Calculated properties

interstitial H in loosely packed, low-density amorphous InGaZnO4 (5.53 g/cm³), sample #8, 168 atoms
functional: DD-PBE0
remark: a learned potential made the glass; not checked against measurements
Ec − E(+1/-1) between the ground-state sites of the two charge states (q = -1: hydride only): -0.28 eV
(+1/-1) charge transition level below the conduction band minimum, between the most stable site of each charge state: 0.11 eV